r2SCAN predicts that Be on B's site next to a vacancy of N in BN in F-43m (in its lowest form at each charge) (remark: not checked against measurements) has a relaxation volume in charge state +2 with the Fermi level at the valence band maximum of 6.1 Å^3, a trace of the relaxation volume tensor for q = +2, EF at the CBM of 7.2 Å^3, a strain derivative of the defect formation energy, dE_f/dε, for biaxial tension in the (001) plane, q = +2, EF at the VBM of -236 meV/%, a strain sensitivity of the defect formation energy under [110] uniaxial tensile stress, signed minimum over orientations (q = +2, Fermi level at VBM) of -156 meV/% and a maximum strain derivative of the defect formation energy over orientations, uniaxial tension along [110], charge state +2, Fermi level at the VBM of -81 meV/%.
HSE06 predicts that Al on Si's site next to Al on Si's site in 3C-SiC in F-43m (in its lowest form at each charge) (remark: the pair may not be bound; not checked against measurements) has a relaxation volume in charge state -2 with the Fermi level at the valence band maximum of 7.9 Å^3, a trace of the relaxation volume tensor for q = -2, EF at the CBM of 8.8 Å^3, a lower bound over defect orientations of the formation energy change per unit tensile biaxial strain in the (001) plane, charge -2, Fermi level at VBM of -157 meV/%, an upper bound over defect orientations of the formation energy change per unit tensile biaxial strain in the (001) plane, charge -2, Fermi level at VBM of -144 meV/%, a strain sensitivity of the defect formation energy under [110] uniaxial tensile stress, signed minimum over orientations (q = -2, Fermi level at VBM) of -83 meV/% and a maximum strain derivative of the defect formation energy over orientations, uniaxial tension along [110], charge state -2, Fermi level at the VBM of -72 meV/%.
r2SCAN predicts that the (Ge_Al–Mg_Al) defect complex in wurtzite AlN in P6_3mc (lowest-energy configuration for each charge state) (remark: not checked against measurements) has a relaxation volume ΔV_rel of the 0 charge state of 5.1 Å^3, a formation energy sensitivity to equibiaxial tensile strain in the (001) plane for the defect with charge 0, ∂E_form/∂ε of -106 meV/%, a rate of change of the formation energy with uniaxial-stress tensile strain along [100], q = 0, lowest value over orientations of -42 meV/% and a maximum ∂E_form/∂ε over orientations, uniaxial tension along [100] with lateral relaxation, charge state 0 of -36 meV/%.
DD-r2SCAN predicts that the point defect Cu_Zn in zinc blende ZnSe in F-43m (lowest-energy configuration for each charge state) (remark: not checked against measurements) has a relaxation volume ΔV_rel of the 0 charge state of -3.2 Å^3, a biaxial strain coefficient of the defect formation energy ((001) plane, tensile positive), lowest value over all orientations, charge state 0 of -35 meV/%, an upper bound over defect orientations of the formation energy change per unit tensile biaxial strain in the (001) plane, defect charge 0 of 34 meV/%, a rate of change of the formation energy with uniaxial-stress tensile strain along [110], q = 0, lowest value over orientations of -18 meV/% and a maximum ∂E_form/∂ε over orientations, uniaxial tension along [110] with lateral relaxation, charge state 0 of 17 meV/%.
r2SCAN gives the (Cl_O–Vac_O) defect complex in ZrSiO4 in I4_1/amd (minimum-energy geometry along the jump path) (remark: not checked against measurements) a relaxation volume in charge state +1 with the Fermi level at the valence band maximum of 5.9 Å^3 and a trace of the relaxation volume tensor for q = +1, EF at the CBM of 10.4 Å^3.
r2SCAN predicts that interstitial P in TiSi2 in Fddd (another low site, P takes a site of Si and pushes that atom out, P next to 5 Ti and 6 Si, host Si displaced off the lattice sites, 0.00 Å from the nearest ideal Si site) (remark: rough, from a coarse k-mesh) has a V_rel of 16.1 Å^3.
HSE06 predicts that the (C_Si–Mg_Si) defect complex in α-quartz SiO2 in P3_221 (lowest-energy configuration for each charge state) (remark: energies and stresses disagree on it; not checked against measurements) has a relaxation volume in charge state -2 with the Fermi level at the valence band maximum of -8.1 Å^3 and a trace of the relaxation volume tensor for q = -2, EF at the CBM of -41.8 Å^3.
r2SCAN gives the (Ca_Ga–Cl_O) defect complex in beta-Ga2O3 in C2/m (lowest-energy configuration for each charge state) (remark: not checked against measurements) a relaxation volume ΔV_rel of the 0 charge state of 21.8 Å^3, a formation energy sensitivity to equibiaxial tensile strain in the (001) plane for the defect with charge 0, ∂E_form/∂ε of -305 meV/% and a dE_f/dε (uniaxial stress ∥ [100], tensile ε > 0, q = 0) of -65 meV/%.
HSE06 gives the point defect S_O in sapphire (Al2O3) (lowest-energy configuration for each charge state) (remark: not checked against measurements) a relaxation volume ΔV_rel of the 0 charge state of 13.7 Å^3, a formation energy sensitivity to equibiaxial tensile strain in the (001) plane for the defect with charge 0, ∂E_form/∂ε of -348 meV/%, a rate of change of the formation energy with uniaxial-stress tensile strain along [100], q = 0, lowest value over orientations of -123 meV/% and a maximum ∂E_form/∂ε over orientations, uniaxial tension along [100] with lateral relaxation, charge state 0 of -120 meV/%.
HSE06 gives the (S_Si–S_Si) defect complex in diamond cubic Si in Fd-3m (lowest-energy configuration for each charge state) a relaxation volume in charge state +1 with the Fermi level at the valence band maximum of -0.4 Å^3, a trace of the relaxation volume tensor for q = +1, EF at the CBM of -3.3 Å^3, a strain derivative of the defect formation energy, dE_f/dε, for biaxial tension in the (001) plane, q = +1, EF at the VBM of 3 meV/%, a strain sensitivity of the defect formation energy under [110] uniaxial tensile stress, signed minimum over orientations (q = +1, Fermi level at VBM) of -46 meV/% and a maximum strain derivative of the defect formation energy over orientations, uniaxial tension along [110], charge state +1, Fermi level at the VBM of 49 meV/%.
r2SCAN gives the point defect Au_Ge in Ge-I (lowest-energy configuration for each charge state) (remark: the spin is unsure) a relaxation volume in charge state +1 with the Fermi level at the valence band maximum of 4.2 Å^3, a trace of the relaxation volume tensor for q = +1, EF at the CBM of 11.6 Å^3, a lower bound over defect orientations of the formation energy change per unit tensile biaxial strain in the (001) plane, charge +1, Fermi level at VBM of -90 meV/%, an upper bound over defect orientations of the formation energy change per unit tensile biaxial strain in the (001) plane, charge +1, Fermi level at VBM of 106 meV/%, a strain sensitivity of the defect formation energy under [110] uniaxial tensile stress, signed minimum over orientations (q = +1, Fermi level at VBM) of -44 meV/% and a maximum strain derivative of the defect formation energy over orientations, uniaxial tension along [110], charge state +1, Fermi level at the VBM of 52 meV/%.
r2SCAN predicts that the point defect Ag_i in sinoite (Si2N2O) (minimum-energy geometry along the jump path) (remark: not checked against measurements) has a relaxation volume ΔV_rel of the 0 charge state of 11.0 Å^3.
r2SCAN gives S migration by the interstitial mechanism in Al in Fm-3m (at the highest saddle for diffusion in three dimensions, S next to 6 Al, host Al displaced off the lattice sites) (remark: rough, from a coarse k-mesh) a V_rel of 25.5 Å^3.
HSE06 predicts that Ca on Ga's site next to interstitial F in wurtzite GaN in P63mc (in its lowest form at each charge) (remark: not checked against measurements) has a relaxation volume in charge state -1 with the Fermi level at the valence band maximum of 18.0 Å^3, a trace of the relaxation volume tensor for q = -1, EF at the CBM of 11.9 Å^3, a strain derivative of the defect formation energy, dE_f/dε, for biaxial tension in the (001) plane, q = -1, EF at the VBM of -354 meV/%, a strain sensitivity of the defect formation energy under [100] uniaxial tensile stress, signed minimum over orientations (q = -1, Fermi level at VBM) of -135 meV/% and a maximum strain derivative of the defect formation energy over orientations, uniaxial tension along [100], charge state -1, Fermi level at the VBM of -108 meV/%.
r2SCAN gives the (N_i–Vac_Cu) defect complex in CuAl in C2/m (Cu vacancy at the 4i site, nearest neighbor Al at 2.49 Å, β = 125°) a relaxation volume V_rel calculated with a supercell of 240 lattice sites of 2.2 Å^3, a shortest defect–Al distance of 1.83 angstrom, a distance from the N defect atom to the center of the vacant site of 1.60 angstrom and a QTAIM charge of the N defect atom of -2.28 e.
r2SCAN gives interstitial S in cubic Sc2O3 in Ia-3 (in the lowest form on its migration path) (remark: a rival form or path lies close; not checked against measurements) a relaxation volume in charge state +2 with the Fermi level at the valence band maximum of 15.8 Å^3 and a trace of the relaxation volume tensor for q = +2, EF at the CBM of 18.4 Å^3.
HSE06 predicts that Tc on Si's site in zinc-blende SiGe in F-43m (an ordered alloy, in its lowest form at each charge) (remark: not checked against measurements) has a relaxation volume ΔV_rel of the 0 charge state of 2.6 Å^3, a biaxial strain coefficient of the defect formation energy ((001) plane, tensile positive), lowest value over all orientations, charge state 0 of -24 meV/%, an upper bound over defect orientations of the formation energy change per unit tensile biaxial strain in the (001) plane, defect charge 0 of -5 meV/%, a rate of change of the formation energy with uniaxial-stress tensile strain along [110], q = 0, lowest value over orientations of -12 meV/% and a maximum ∂E_form/∂ε over orientations, uniaxial tension along [110] with lateral relaxation, charge state 0 of -2 meV/%.
r2SCAN gives the (Ca_Y–N_O) defect complex in cubic Y2O3 in Ia-3 (lowest-energy configuration for each charge state) (remark: not checked against measurements) a relaxation volume in charge state +2 with the Fermi level at the valence band maximum of 8.4 Å^3 and a trace of the relaxation volume tensor for q = +2, EF at the CBM of 17.1 Å^3.
r2SCAN gives the point defect H_i in Ta4N5 in I4/m (lowest-energy site, H coordinated by 1 N) (remark: rough, from a coarse k-mesh) a V_rel of 3.0 Å^3.
DD-r2SCAN predicts that Lu on Hf's site next to interstitial Cu in monoclinic HfO2 in P21/c (in its lowest form at each charge) (remark: not checked against measurements) has a relaxation volume in charge state +1 with the Fermi level at the valence band maximum of 11.5 Å^3 and a trace of the relaxation volume tensor for q = +1, EF at the CBM of 12.8 Å^3.
DD-r2SCAN predicts that the (Hf_Si–Mg_Si) defect complex in β-Si3N4 (lowest-energy configuration for each charge state) (remark: not checked against measurements) has a relaxation volume in charge state -2 with the Fermi level at the valence band maximum of 20.7 Å^3, a trace of the relaxation volume tensor for q = -2, EF at the CBM of 16.2 Å^3, a strain derivative of the defect formation energy, dE_f/dε, for biaxial tension in the (001) plane, q = -2, EF at the VBM of -392 meV/%, a strain sensitivity of the defect formation energy under [100] uniaxial tensile stress, signed minimum over orientations (q = -2, Fermi level at VBM) of -224 meV/% and a maximum strain derivative of the defect formation energy over orientations, uniaxial tension along [100], charge state -2, Fermi level at the VBM of -28 meV/%.
r2SCAN gives the (N_O–N_O) defect complex in MgO in Fm-3m (lowest-energy configuration for each charge state) (remark: not checked against measurements) a relaxation volume in charge state +2 with the Fermi level at the valence band maximum of 14.7 Å^3 and a trace of the relaxation volume tensor for q = +2, EF at the CBM of 34.3 Å^3.
r2SCAN gives the point defect Mo_Ga in ZB GaAs (lowest-energy configuration for each charge state) a relaxation volume in charge state +1 with the Fermi level at the valence band maximum of 5.4 Å^3, a trace of the relaxation volume tensor for q = +1, EF at the CBM of 23.1 Å^3, a strain derivative of the defect formation energy, dE_f/dε, for biaxial tension in the (001) plane, q = +1, EF at the VBM of -28 meV/% and a first derivative of the defect formation energy with respect to tensile strain, [110] uniaxial stress, q = +1, Fermi level pinned at the top of the valence band of -14 meV/%.
HSEsol gives the point defect Bi_B in zinc blende BAs (lowest-energy configuration for each charge state) (remark: not checked against measurements) a relaxation volume in charge state +1 with the Fermi level at the valence band maximum of 27.6 Å^3, a trace of the relaxation volume tensor for q = +1, EF at the CBM of 26.6 Å^3, a strain derivative of the defect formation energy, dE_f/dε, for biaxial tension in the (001) plane, q = +1, EF at the VBM of -391 meV/% and a first derivative of the defect formation energy with respect to tensile strain, [110] uniaxial stress, q = +1, Fermi level pinned at the top of the valence band of -191 meV/%.
DD-r2SCAN gives the (Si_Al–Vac_Al) defect complex in rhombohedral LaAlO3 (lowest-energy configuration for each charge state) (remark: rough, as the host's stress is far from linear; not checked against measurements) a relaxation volume in charge state -2 with the Fermi level at the valence band maximum of 3.6 Å^3, a trace of the relaxation volume tensor for q = -2, EF at the CBM of 6.2 Å^3, a strain derivative of the defect formation energy, dE_f/dε, for biaxial tension in the (001) plane, q = -2, EF at the VBM of -64 meV/%, a strain sensitivity of the defect formation energy under [100] uniaxial tensile stress, signed minimum over orientations (q = -2, Fermi level at VBM) of -22 meV/% and a maximum strain derivative of the defect formation energy over orientations, uniaxial tension along [100], charge state -2, Fermi level at the VBM of -2 meV/%.
r2SCAN predicts that the (S_P–Vac_Ga) defect complex in 3C-GaP (lowest-energy configuration for each charge state) (remark: the spin is unsure; not checked against measurements) has a relaxation volume ΔV_rel of the 0 charge state of -8.1 Å^3, a formation energy sensitivity to equibiaxial tensile strain in the (001) plane for the defect with charge 0, ∂E_form/∂ε of 51 meV/%, a rate of change of the formation energy with uniaxial-stress tensile strain along [110], q = 0, lowest value over orientations of -2 meV/% and a maximum ∂E_form/∂ε over orientations, uniaxial tension along [110] with lateral relaxation, charge state 0 of 52 meV/%.
r2SCAN gives the (N_i–Vac_Ca) defect complex in CaSi in Cmcm a relaxation volume V_rel calculated with a supercell of 192 lattice sites of 5.5 Å^3, a shortest defect–Si distance of 1.70 angstrom, a distance from the N defect atom to the center of the vacant site of 3.79 angstrom and a QTAIM charge of the N defect atom of -2.12 e.
HSE06 predicts that the (Hf_In–O_i) defect complex in c-In2O3 (lowest-energy configuration for each charge state) (remark: the pair may not be bound; not checked against measurements) has a relaxation volume in charge state +2 with the Fermi level at the valence band maximum of 9.9 Å^3 and a trace of the relaxation volume tensor for q = +2, EF at the CBM of 21.8 Å^3.
r2SCAN (VASP) gives La_Au at the (111) CTB in Au in Fm-3m a relaxation volume far from the fault of 16.5 Å^3.
DD-r2SCAN predicts that the (Li_Zn–N_O) defect complex in B4 ZnO (lowest-energy configuration for each charge state) (remark: not checked against measurements) has a relaxation volume in charge state -1 with the Fermi level at the valence band maximum of -0.8 Å^3, a trace of the relaxation volume tensor for q = -1, EF at the CBM of -3.3 Å^3, a strain derivative of the defect formation energy, dE_f/dε, for biaxial tension in the (001) plane, q = -1, EF at the VBM of -11 meV/% and a first derivative of the defect formation energy with respect to tensile strain, [100] uniaxial stress, q = -1, Fermi level pinned at the top of the valence band of -3 meV/%.
r2SCAN gives the (Vac_Ca–F_i) defect complex in fluorite CaF2 (lowest-energy configuration for each charge state) (remark: not checked against measurements) a relaxation volume in charge state -2 with the Fermi level at the valence band maximum of 20.5 Å^3 and a trace of the relaxation volume tensor for q = -2, EF at the CBM of -1.0 Å^3.
r2SCAN predicts that the (Cl_O–Ga_Zr) defect complex in m-ZrO2 (lowest-energy configuration for each charge state) (remark: not checked against measurements) has a relaxation volume in charge state -2 with the Fermi level at the valence band maximum of 9.7 Å^3, a trace of the relaxation volume tensor for q = -2, EF at the CBM of 9.4 Å^3, a strain derivative of the defect formation energy, dE_f/dε, for biaxial tension in the (001) plane, q = -2, EF at the VBM of -145 meV/% and a first derivative of the defect formation energy with respect to tensile strain, [100] uniaxial stress, q = -2, Fermi level pinned at the top of the valence band of -68 meV/%.